AlAs in F-43m, no. 216, Si_As at the As core of the 90° Shockley partial dislocation, Burgers vector 1/6⟨112⟩, line along ⟨110⟩, glide plane (111), core structure: glide set, with the double-period reconstruction, one defect per 16.1 Å of line / r2SCAN meta-GGA (remark: not checked against measurements) / (0/-1) transition level above the bulk valence band maximum for the defect in bulk material: 0.19 eV
fluorinated bixbyite Y<sub>2</sub>O<sub>3</sub>(111) surface (3.1 bridging F/nm²), F atom (in C5HF6O2; bonded to C, and to Y of the surface) of reacted hexafluoroacetylacetone (enol) (split into C5HF6O2 (on Y) and H (on O)), surface concentration Γ = 0.52 nm⁻² / r2SCAN ΔSCF on r2SCAN+rVV10 geometries (remark: not checked against measurements; other products may be lower) / core-level F 1s binding-energy shift (relative to F bonded to C in gaseous Hhfac, F-C 1.35 Å): -1.12 eV / initial-state part of the F 1s shift (relative to F bonded to C in gaseous Hhfac, F-C 1.35 Å): 0.27 eV / final-state (screening) part of the F 1s shift (relative to F bonded to C in gaseous Hhfac, F-C 1.35 Å): -1.39 eV
Ge(001)-(2×1) with all other surface sites capped by H, reaction SiH3CH3(g) → SiH3* + CH3* (dissociative adsorption; SiH3 goes to the Sn atom and CH3 to the Ge atom) at neighbouring atoms of two dimers in one row (bare Ge and bare Sn), 2.56 nm² surface cell / transition-state theory on HSE06-D3(BJ)//r2SCAN+rVV10 with a ωB97M-V cluster correction (remark: r2SCAN+rVV10 missed its lab check on barriers) / common logarithm of the barrier-crossing frequency per free site, in s⁻¹, from the gas at 1 Torr and 300 °C: -6.4 / common logarithm of the barrier-crossing frequency per free site, in s⁻¹, from the gas at 1 Torr and 400 °C: -5.2 / common logarithm of the barrier-crossing frequency per free site, in s⁻¹, from the gas at 1 Torr and 500 °C: -4.4 / log10 of the surface reaction rate constant in s⁻¹, starting from the adsorbed state, at 300 °C: -0.4 / log10 of the surface reaction rate constant in s⁻¹, starting from the adsorbed state, at 400 °C: 1.4 / log10 of the surface reaction rate constant in s⁻¹, starting from the adsorbed state, at 500 °C: 2.7
gas-phase reaction SnHCl<sub>3</sub> + H<sub>2</sub> → SnH<sub>2</sub>Cl<sub>2</sub> + HCl / ωB97X-D3(BJ) / entropy of reaction at 298 K and 1 bar: 26.8 J/(mol K) / ΣZPE(products) − ΣZPE(reactants): 6.5 kJ mol⁻¹
HfO<sub>4</sub>Zr in Pc, no. 7, C-La pair (C<sub>O</sub>–La<sub>Hf</sub>), polar orthorhombic phase, Hf and Zr in alternate (001) planes, charge 0, spin 1/2, on the O site with 2 Hf and 2 Zr at a mean 2.19 Å, about C1 symmetry, nucleus: Zr with 6 O at 2.05 to 2.18 Å and 1 C at 2.59 Å, 2.59 Å from the atom with the most spin / PBEsol on HSE06 geometries (remark: this charge is never the stable one) / C<sub>Q</sub>(⁹¹Zr): -24.9 MHz / site spin magnetisation (Voronoi-cell integration): 0.077 electrons
reaction Ru(cymene)(tmm)* → Ru(cyclo[C(CH(CH3)2)CHCHC(CH2)CHCH])(tmm)* + H* on Ru(0001) precovered with 7.5 O per nm², 1.59 nm² cell, cymene: p-cymene, tmm: trimethylenemethane / rev-vdW-DF2 (remark: this method missed its lab check on clean surfaces' barriers; the barrier may be too high, as the path starts above the reactants' lowest state; any barrier to entering the layer is left out) / E<sub>TS</sub> − E(gas-phase reactant): -0.87 eV
a-InGaZnO<sub>4</sub> (cooling rate 3 K/ps), O atom (bonded to 1 In, 1 Ga and 1 Zn; 2.64 Å from the defect) at interstitial H (charge -1; as a hydroxyl; nearest metals Zn at 2.5 Å, In at 2.5 Å, Zn at 2.5 Å, In at 2.6 Å and Zn at 2.6 Å) / HSE06 on r2SCAN geometries (remark: such values missed their lab check; a learned potential made the glass; it may ionize in a larger cell; metals trap two of the electrons, and in HSE06 such forms are almost never as stable as charge +1; includes a lasting rearrangement of the glass) / ¹⁷O QCC (C_Q): 5.25 MHz
dissociation of adsorbed SiH<sub>3</sub>N(CH<sub>3</sub>)<sub>2</sub> into adsorbed SiH<sub>2</sub>N(CH<sub>3</sub>)<sub>2</sub> and H on the Si-terminated (111) surface of C54-phase TiSi<sub>2</sub> with 8.8 preadsorbed Si atoms per nm², surface cell area 1.36 nm² / RPBE//rev-vdW-DF2 (remark: the reactant is unbound in this method, so this means little) / forward barrier E<sub>a</sub>,fwd, referenced to the adsorbed reactant: 0.69 eV
V_O + N near the interface of a-HfO<sub>2</sub> on a-InGaZn<sub>4</sub>O<sub>7</sub>, a-HfO<sub>2</sub> side of interface 1, d = 1.0 Å / TASK (remark: one site in one model; includes a wider rearrangement of the stack; the same calculation in HSE06 missed its lab check) / ε(+5/+2) − E<sub>VBM</sub>, a-InGaZn<sub>4</sub>O<sub>7</sub>: 0.71 eV
O_i near the Al<sub>2</sub>O<sub>3</sub>/GaN(0001) interface, at 5.1 Å from interface 2 into amorphous Al<sub>2</sub>O<sub>3</sub> (GaN (000-1), N face, against Al<sub>2</sub>O<sub>3</sub>), q = 0: bonded to 2 Al + 1 O, q = -2: bonded to 3 Al / HSE06 hybrid DFT (remark: one site in one model; a metastable level; the defect moves or rebonds away from this site; its depth differs with its charge; this method missed its lab check) / ε(-1/-2) − E<sub>VBM</sub>, a-Al<sub>2</sub>O<sub>3</sub>: 1.86 eV / (-1/-2) charge transition level below the CBM of amorphous Al<sub>2</sub>O<sub>3</sub>: 3.57 eV
one additional F atom incorporated in an amorphous Ru<sub>37</sub>Ta<sub>37</sub>N<sub>26</sub> matrix, averaged over the simulated samples / r2SCAN on a learned potential's geometries (remark: a learned potential made the glass; too high, as those sites weren't relaxed in DFT) / median ΔE<sub>site</sub> of the other sites above the global-minimum site: 2.73 eV
amorphous ternary oxide containing indium and gallium in a mole ratio of 1 to 5, O atom (bonded to 1 In and 2 Ga; to 2 In and 2 Ga without the defect; 3.80 Å from the defect) at an O vacancy (charge +2; the missing O was bonded to 1 In and 2 Ga; nearest metals Ga at 2.1 Å, Ga at 2.4 Å, In at 2.5 Å, Ga at 3.6 Å and Ga at 3.6 Å) / HSE06 on r2SCAN geometries (remark: such values missed their lab check; a learned potential made the glass; includes a lasting rearrangement of the glass; the sign means little, as η is near 1) / ¹⁷O QCC (C_Q): -4.02 MHz
fluorinated bixbyite In<sub>2</sub>O<sub>3</sub>(111) with 3.4 F/nm², ligand transfer F* + Si(CH3)4 → CH3* + SiF(CH3)3, which hands CH3 to a top In atom (originally bonded to 3 O and 3 F), 1.78 nm² surface cell / r2SCAN+rVV10 (remark: this method missed its lab check on barriers; the reagent may bind far more strongly at the surface's O) / activation energy from the adsorbed state: 1.64 eV / overall activation energy with desorption included, taken as the largest climb from any state to a later one: 1.64 eV
amorphous ternary oxide containing gallium and zinc in a mole ratio of 5 to 1, O atom (bonded to 3 Ga and 1 Zn; 3.96 Å from the defect) at interstitial H (charge -1; as a hydroxyl; nearest metals Zn at 2.3 Å, Ga at 2.3 Å, Ga at 2.4 Å, Ga at 2.7 Å and Ga at 3.0 Å) / r2SCAN meta-GGA (remark: such values missed their lab check; a learned potential made the glass; metals trap two of the electrons; includes a lasting rearrangement of the glass) / ¹⁷O QCC (C_Q): 2.86 MHz / EFG tensor asymmetry: 0.56
Co(PF<sub>3</sub>)<sub>3</sub> adsorbed on the Co (0001) facet / rev-vdW-DF2 (remark: a bond is so stretched that an adsorbate may be little more than its pieces; a ligand is bound by another atom than usual; some starts fell apart, so it may be short-lived) / q<sub>Bader</sub>(ads): -0.16 e / ΔΦ upon adsorption (1 adsorbate per 1.33 nm²): 0.08 eV / wavenumber of the stiffest harmonic adsorbate mode: 813 cm⁻¹
reaction Ru(Me-amd)2(CO)* → Ru(Me-amd)(CO)* + Me-amd* on Al/Ru-terminated RuAl(110), Me-amd: N,N'-dimethylacetamidinate / optB88-vdW//rev-vdW-DF2 (remark: this method puts whole depositions too far uphill) / ΔE of reaction with adsorbates at infinite separation: -0.07 eV
adsorbate-free cubic-phase TaN(100) with structural distortion, Br atom (bonded to Ta of the surface; one of 2 alike) of reacted Br2 (split into 2 × Br (on Ta)), surface concentration Γ = 0.65 nm⁻² / r2SCAN ΔSCF on r2SCAN+rVV10 geometries (remark: not checked against measurements; the thin slab distorts; the surface is metastable, as it has a lower form; the slab is probably too thin, so it may be 0.4 eV off; other products may be lower) / Br 3d5/2 XPS BE shift (ref. Br bonded to Br in Br<sub>2</sub> gas, adsorbate-free surface WF added): -5.48 eV / initial-state term of ΔE<sub>B</sub>(Br 3d5/2) relative to Br bonded to Br in gaseous Br<sub>2</sub> (adsorbate-free work function φ added to the surface E<sub>B</sub>): -2.87 eV / screening contribution to the Br 3d5/2 binding energy shift vs. Br bonded to Br in gaseous Br<sub>2</sub> (adsorbate-free surface work function added): -2.61 eV
the reaction Mo(CH2CHCHCH2)3(g) + 2 (CH3)3CNH2(g) → Mo(s) + 2 CH3C(CH2)CH3(g) + 4 CH3CHCH2(g) + N2(g) / optB88-vdW//rev-vdW-DF2 (remark: this method missed its lab check, putting depositions too far uphill) / reaction energy (electronic): 0.30 eV / reaction free energy at 200 °C with each gas at 1 bar: -3.71 eV / reaction free energy at 300 °C with each gas at 1 bar: -4.47 eV / reaction free energy at 400 °C with each gas at 1 bar: -5.22 eV
amorphous mixed oxide of indium, gallium and zinc in the atomic proportions 3:2:1, Ga atom (bonded to 4 O; 3.42 Å from the defect) at an O vacancy holding one H (charge +1; as H on metal; the missing O was bonded to 1 In, 2 Ga and 1 Zn; nearest metals Ga at 1.8 Å, In at 2.0 Å, Ga at 2.6 Å, Zn at 3.1 Å and Ga at 3.2 Å) / r2SCAN meta-GGA (remark: such values missed their lab check; a learned potential made the glass; the sign means little, as η is near 1) / ⁷¹Ga quadrupolar coupling constant C_Q: 10.5 MHz / EFG tensor asymmetry: 1
clean AlN(10-10), surface Al atom (bonded to 3 N, and to N of the adsorbate; level with the adsorbate-free surface's top heavy atom; one of 2 alike) beside reacted HfCp(NMe2)3 (split into C9H17HfN2 (on Al and N) and C2H6N (on Al)), surface concentration Γ = 0.59 nm⁻² / r2SCAN+rVV10 (remark: other products may be lower) / minimum Al–N bond length: 1.84 Å / longest Al-N bond distance: 1.91 Å / aluminum–nitrogen bond distance to the adsorbate: 1.95 Å
reconstructed clean monoclinic HfO<sub>2</sub>(001) after O → 2 Br replacement at a density of 2.8 per nm², recoil ejection of HfBr from the surface, outward normal recoil of the entire HfBr group, E = 15.04 eV (3 Hf-O + 1 Hf-Br bonds to the substrate, Hf depth 2.47 Å from the topmost atom), 1.06 nm² lateral cell, 0 K, 1 trajectory, ejected fragment = kicked atoms + ligands carried along − any that split off / r2SCAN molecular dynamics (remark: may be off, as the trajectory didn't conserve energy well) / maximum restoring force on the departing fragment: 6.94 eV/Å / rise of the departing fragment at the greatest force: 1.02 Å
free-standing ZrO<sub>2</sub> slab (parent phase: monoclinic P21/c, orientation: (001), cation layers: 6), 2×1 cell, bare, 2 Ga_Zr + 1 V_O per 54 Å² cell, dopants in the second cation layer / one-shot HSE06 on r2SCAN+rVV10 orbitals and geometries (remark: not checked against measurements; the doped film is only metastable) / solution energy per Ga from beta-Ga<sub>2</sub>O<sub>3</sub>, precipitating monoclinic ZrO<sub>2</sub>: 0.575 eV per Ga
amorphous SiO<sub>2</sub> surface carrying 4.1 × 10¹⁴ OH/cm², band of the O-H stretch of hydrogen-bonded OH bonded to Si (the highest in wavenumber of 3 such; one mode per cell) at the reacting site before the step O-H* + (O)2Hf(NEtMe)2* → (O)3Hf(NEtMe)* + HNEtMe (earlier: Hf(NEtMe)4 binds at O-H and loses NEtMe as HNEtMe, then the grafted group loses NEtMe as HNEtMe to another O-H), cell area 1.5 nm² / r2SCAN+rVV10 (remark: such values missed their lab check in r2SCAN+rVV10; one small patch, and a learned potential made the glass; rough for a hydrogen-bonded group) / Morse estimate of the anharmonic vibrational wave number: 3424 cm⁻¹
amorphous In-Ga-Zn oxide (In:Ga:Zn = 1:4:1), O atom (bonded to 3 Ga and 1 Zn; to 2 Ga and 1 Zn without the defect; 3.26 Å from the defect) at an O vacancy holding two H (charge +2; as one H on metal and a hydroxyl; the missing O was bonded to 2 Ga and 1 Zn; nearest metals Ga at 1.8 Å, Ga at 1.9 Å, Zn at 2.6 Å, Ga at 2.9 Å and Ga at 3.7 Å) / r2SCAN meta-GGA (remark: not checked against measurements; a learned potential made the glass; without the cell's charged background, about 0.2 eV higher per unit of positive charge; with the core hole its sign may differ) / initial-state chemical shift of the O 1s binding energy from its mean in the defect-free film: 0.79 eV / O 1s binding energy shift without final-state effects, relative to the same atom in the absence of the defect: 0.31 eV
F diffusion along the Σ9 (221)[1-10] STGB in fcc Ir / r2SCAN meta-GGA (remark: this method missed its lab check) / segregation energy referenced to the solute's lowest-energy site in bulk Ir (negative values favor segregation): -1.78 eV
gas-phase dissociative ionization e⁻ + Sb(tBu)Cl2 → Sb(tBu)Cl + Cl⁺ + 2 e⁻ / CCSD(T)//ωB97X-D3(BJ) (remark: not checked against measurements) / thermochemical threshold E<sub>th</sub>(0 K): 16.38 eV
Si(C<sub>2</sub>H<sub>5</sub>)(CH<sub>3</sub>)<sub>2</sub>-OSiH<sub>3</sub> cluster (model of a silylated oxide or low-k film) undergoing Si-O bond scission by H<sub>3</sub>O⁺ acid hydrolysis in water, explicit solvation by 3 extra waters, 1 molar etchant, direct channel, not via an adduct / ωB97M-V/C-PCM//B3LYP-D4 (remark: this method missed its lab check; probably too high, as the hydronium must stay beside the bond) / Gibbs energy of activation at 25 °C taken as the largest increase from the reactants or any preceding minimum: 103.7 kJ mol⁻¹ / decadic logarithm of the Eyring–Polanyi rate per bond in s⁻¹ at 25 °C with etchant at 1 mol dm⁻³: -5.4
fluorite CaF<sub>2</sub>, La-Na pair (La<sub>Ca</sub>–Na<sub>Ca</sub>), charge 0, atom: F with 1 La at 2.34 Å, 2 Ca at 2.35 Å and 1 Na at 2.51 Å, 2.3 Å from the defect / r2SCAN ΔSCF (remark: such values missed their lab check, which had only other elements) / F 1s core-level shift relative to the perfect crystal: 0.18 eV / initial-state component of the fluorine 1s XPS chemical shift, referenced to the defect-free host: 0.33 eV / screening contribution to the F 1s binding-energy shift with respect to the pristine crystal: -0.15 eV
gas-phase ligand exchange Ti(CH3)CpCl2 + Al(CH3)3 → Ti(CH3)2CpCl + Al(CH3)2Cl / transition-state theory with Eckart tunneling on PBE0-D3(BJ)//ωB97X-D3(BJ) (remark: not checked against measurements; overstated, as the saddle lies below the reactants) / log10(k<sub>∞</sub>/cm³ molecule⁻¹ s⁻¹) at 100 °C: -16.5 / log10(k<sub>∞</sub>/cm³ molecule⁻¹ s⁻¹) at 200 °C: -16.3 / log10(k<sub>∞</sub>/cm³ molecule⁻¹ s⁻¹) at 300 °C: -16.1 / log10(k<sub>∞</sub>/cm³ molecule⁻¹ s⁻¹) at 400 °C: -16.0
a Ga vacancy near the interface of pseudomorphic Al0.25Ga0.75N on GaN(0001), 6.1 Å into the Al0.25Ga0.75N from interface 2, the N face, (000-1), of GaN against Al0.25Ga0.75N, at a site bonded to 4 N / HSE06 hybrid DFT (remark: one site in one model) / net magnetic moment (spin only) in charge state 0: 3 μB / d<sub>min</sub>(N–N) across the vacancy, q = 0: 3.47 Å / largest atomic Hirshfeld spin population, on N, charge state 0: 0.62 μB
bare Rh(111), ordered monolayer of the thiol C7H8S (R-SH → RS* + ½ H2, R = benzyl), 4.02 molecules per nm², 2 per cell / rev-vdW-DF2 (remark: not checked against measurements) / SAM formation energy per molecule vs the unfunctionalized surface and gas-phase precursor (negative if exothermic): -2.38 eV / ΔE<sub>rxn</sub> per unit area (vs uncoated surface + gas, negative if exothermic): -9.6 eV/nm² / WF of the uncoated surface: 5.45 eV
reaction MoO2I2 + (CH3)2NNH2 → MoO2(CH3N(CH3)NH)I + HI in the gas phase / r2SCAN-D4//ωB97X-D3(BJ) (remark: the same calculation in ωB97M-V missed its lab check on activation energies; the saddle lies below the separated products) / Δ‡H at 298 K (singlet PES, referenced to separated reactants): -2.1 kJ mol⁻¹